| Compound | Space group | Method | Result | experimental value |
|---|---|---|---|---|
| Al3Ga5P3As4Sb | Pm, monoclinic | HSE06 | mass per unit volume 4.318 g/cm³; nearest-neighbor distance averaged over all atoms 2.413 Å; lattice constant a 6.935 Å; cell length b 4.003 Å; unit cell dimension c 13.28 Å; lattice parameter β (conventional cell) 100.1 deg | - |
| HfPd5Al | P4/mmm, tetragonal | r2SCAN | mass per unit volume 11.01 g/cm³; nearest-neighbor distance averaged over all atoms 2.588 Å; lattice constant a 4.009 Å; unit cell dimension c 6.921 Å; Pd-site bond distance averaged over the first neighbor shell 2.786 Å | - |
| YAlIn2F8 | P-1, triclinic | r2SCAN | mass per unit volume 4.372 g/cm³; nearest-neighbor distance averaged over all atoms 2.001 Å; lattice constant a 5.158 Å; cell length b 5.639 Å; unit cell dimension c 7.206 Å; average nearest-neighbor distance around Al (CN = 6) 1.816 Å | - |
| KLaSSe | R3m, rhombohedral | r2SCAN | mass per unit volume 3.900 g/cm³; nearest-neighbor distance averaged over all atoms 3.044 Å; lattice constant a 4.363 Å; unit cell dimension c 22.40 Å; mean K-site bond distance (CN = 6) 3.313 Å | - |
| Mg3Sn2Se5 | R-3m, rhombohedral | r2SCAN | mass per unit volume 4.995 g/cm³; nearest-neighbor distance averaged over all atoms 2.817 Å; lattice constant a 4.025 Å; unit cell dimension c 50.13 Å; mean Sn-site bond distance (CN = 6) 2.999 Å | - |
| NaSbTe2 | P4mm | HSE06 | mass per unit volume 5.162 g/cm³; nearest-neighbor distance averaged over all atoms 2.914 Å; lattice constant a 4.381 Å; unit cell dimension c 6.704 Å; mean Na-site bond distance (CN = 6) 3.186 Å | NaSbTe2 (cubic, Fm-3m): density = 5.24 g/cm³ (calculated from lattice parameters; quenched, metastable) |
| Rh3AsP | I212121 | r2SCAN | mass per unit volume 9.414 g/cm³; nearest-neighbor distance averaged over all atoms 2.349 Å; lattice constant a 4.815 Å; cell length b 4.822 Å; unit cell dimension c 12.60 Å; average nearest-neighbor distance around P (CN = 7) 2.412 Å | - |
| CaAg2GaS4 | I-42m, tetragonal | r2SCAN | mass per unit volume 4.508 g/cm³; nearest-neighbor distance averaged over all atoms 2.421 Å; lattice constant a 6.862 Å; unit cell dimension c 7.099 Å; mean Ca-site bond distance (CN = 8) 3.084 Å | - |
| CdHgZn5Se7 | R3m | r2SCAN | mass per unit volume 5.783 g/cm³; nearest-neighbor distance averaged over all atoms 2.477 Å; lattice constant a 4.091 Å; unit cell dimension c 70.90 Å; mean Se-site bond distance (CN = 4) 2.517 Å | - |
| ordered GaAs0.5Sb0.5 | P3m1, trigonal | PBEsol | mass per unit volume 5.453 g/cm³; lattice constant a 4.153 Å; unit cell dimension c 6.851 Å; mean Ga-site bond distance (CN = 4) 2.554 Å | - |
| PtVTe3S | P3m1, trigonal | rVV10 | mass per unit volume 7.297 g/cm³; nearest-neighbor distance averaged over all atoms 2.646 Å; lattice constant a 3.915 Å; unit cell dimension c 11.33 Å; mean V-site bond distance (CN = 6) 2.650 Å | - |
| potassium cyanide | Cc, monoclinic | PBEsol | mass per unit volume 1.594 g/cm³; nearest-neighbor distance averaged over all atoms 1.725 Å; lattice parameter β (conventional cell) 107.0 deg | KCN (cubic, Fm-3m): density = 1.553 g/cm³ (single crystal, 298 K) |
| Cs2GeS3 | C2/m | r2SCAN | mass per unit volume 3.461 g/cm³; nearest-neighbor distance averaged over all atoms 2.635 Å; lattice constant a 13.95 Å; cell length b 7.254 Å; unit cell dimension c 10.09 Å; lattice parameter β (conventional cell) 125.2 deg | - |
| Na2MgSnTe4 | P2/m | r2SCAN | mass per unit volume 4.878 g/cm³; nearest-neighbor distance averaged over all atoms 3.012 Å; lattice constant a 7.390 Å; cell length b 4.249 Å; unit cell dimension c 7.953 Å; lattice parameter β (conventional cell) 107.5 deg | - |
| AlGa3GeO8 | Cm | r2SCAN | mass per unit volume 5.288 g/cm³; nearest-neighbor distance averaged over all atoms 1.845 Å; lattice constant a 12.06 Å; cell length b 2.973 Å; unit cell dimension c 9.344 Å; lattice parameter β (conventional cell) 125.1 deg | - |
| ZnInAlO4 | Imma, orthorhombic | r2SCAN | mass per unit volume 5.816 g/cm³; nearest-neighbor distance averaged over all atoms 1.970 Å; lattice constant a 5.903 Å; cell length b 6.120 Å; unit cell dimension c 8.571 Å; mean Zn-site bond distance (CN = 4) 2.012 Å | - |